At the r2SCAN meta-GGA level, CaThMn4Ge4 (Cmmm, #65) (elements: Ge and Mn) shows a lowest Ge–Mn antisite pair formation energy of 2.49 eV.